VMnO4 (Cmcm, orthorhombic), [100] axis strained uniaxially by -3% by LDA → d_max from Mn to its first coordination shell 1.900 angstrom, mean strain normal to the load axis 1.354 %
MnFe2Ni9 (Cmmm) by GGA-PBEsol → d_max from Mn to its first coordination shell 2.495 angstrom
Al6Cu3Mn2Re (C2/m, monoclinic), [001] axis strained uniaxially by +1.5% by GGA-PBE → d_max from Mn to its first coordination shell 3.330 angstrom, mean strain normal to the load axis -0.453 %
FeMnTa (Amm2, orthorhombic) by GGA-PBEsol → d_max from Mn to its first coordination shell 2.430 angstrom
NiPtFeMn (Pmmm, orthorhombic), [100] axis strained uniaxially by +2.4% by GGA-PBE → d_max from Mn to its first coordination shell 2.654 angstrom, mean strain normal to the load axis -1.037 %
Ir2Mn5Mo (Amm2, orthorhombic), under biaxial strain of +0.8% in the (010) plane by GGA-PBEsol → d_max from Mn to its first coordination shell 2.791 angstrom, (010) out-of-plane strain -0.552 %
MnMg2Se3 (C2/m, monoclinic), under biaxial strain of -1% in the (100) plane by GGA-PBEsol → d_max from Mn to its first coordination shell 2.674 angstrom, (100) out-of-plane strain 0.698 %
MnHgSe2 (Cm), +1% uniaxial strain along [001] by GGA-PBE → d_max from Mn to its first coordination shell 2.576 angstrom, mean strain normal to the load axis -0.352 %
NiPdCoMn (Pmm2, orthorhombic) by GGA-PBEsol → d_max from Mn to its first coordination shell 2.788 angstrom
Cr2MnS4 (C2/m, monoclinic), [010] axis strained uniaxially by +1.2% by GGA-PBEsol → d_max from Mn to its first coordination shell 2.463 angstrom, mean strain normal to the load axis -0.257 %
Mn2NiZnAl4 (Pmmm), -1.5% biaxial strain in the (001) plane by GGA-PBE → d_max from Mn to its first coordination shell 2.766 angstrom, (001) out-of-plane strain 2.511 %
NiCoMn2 (Pmmm, orthorhombic), under biaxial strain of +2% in the (001) plane, other dimensions fixed by GGA-PBEsol (remark: doubtful) → d_max from Mn to its first coordination shell 2.520 angstrom
Ni6Co3FeMn2 (Pmm2, orthorhombic), under biaxial strain of +0.8% in the (001) plane by GGA-PBE → d_max from Mn to its first coordination shell 2.545 angstrom, (001) out-of-plane strain -0.860 %
MnCoSb2As2 (Pm), at 4 GPa by GGA-PBE → d_max from Mn to its first coordination shell 2.585 angstrom, volumetric change -6.488 %
thortveitite-type Mn2P2O7 (C2/m), +1% biaxial strain in the (100) plane by LDA → d_max from Mn to its first coordination shell 2.265 angstrom, (100) out-of-plane strain -0.816 %
Ni2FeMn (Pmmm, orthorhombic), under biaxial strain of -2% in the (100) plane by GGA-PBE → d_max from Mn to its first coordination shell 2.672 angstrom, (100) out-of-plane strain 1.772 %
Mn2SrO4 (C2/c, monoclinic), [100] axis strained uniaxially by +1.5% by GGA-PBE → d_max from Mn to its first coordination shell 1.903 angstrom, mean strain normal to the load axis -0.545 %
MnCoFe6 (Pmm2), at 12 GPa by GGA-PBEsol → d_max from Mn to its first coordination shell 2.422 angstrom, volumetric change -3.420 %
MnFePd3Ni3 (Pmmm) by r²SCAN → d_max from Mn to its first coordination shell 2.750 angstrom
Mn2CoO3 (Immm), -1.6% biaxial strain in the (001) plane by GGA-PBEsol → d_max from Mn to its first coordination shell 2.133 angstrom, (001) out-of-plane strain 2.021 %
CoMnSb4 (P2/m, monoclinic), [100] axis strained uniaxially by +1% by GGA-PBEsol → d_max from Mn to its first coordination shell 2.610 angstrom, mean strain normal to the load axis -0.430 %
Mn3CoFe3 (Cm, monoclinic), under biaxial strain of -1% in the (100) plane by GGA-PBEsol (remark: doubtful) → d_max from Mn to its first coordination shell 2.448 angstrom, (100) out-of-plane strain 1.001 %
PdPtFeMn (Cmmm, orthorhombic) by GGA-PBEsol → d_max from Mn to its first coordination shell 2.725 angstrom
MnTiSi2 (P2_1, monoclinic), [001] axis strained uniaxially by +1% by GGA-PBEsol → d_max from Mn to its first coordination shell 2.263 angstrom, mean strain normal to the load axis -0.313 %